Calculated properties

We ran MACE-MPA-0 (machine-learned potential) on NaBa₃SbO₆ [R3̄c, #167] and found that its average volume per atom is 17.3 Å³ per atom.

When the β-antimony tetroxide (001) surface [C2/c, #15] (6.5 Å film) is calculated with DFT (r2SCAN), the surface energy is 1.76 J m-2.

When the PdZn (112̄0) surface [R3̄m, #166] (7.1 Å film) is calculated with DFT (LDA), the DOS near EF (about ±0.2 eV) is 0.340 states/eV per atom.

We ran HSE06@PBE on the (11-20) surface of In2PAs [P3m1] (4.2 Å film) and found that its electron affinity χ is 3.33 eV.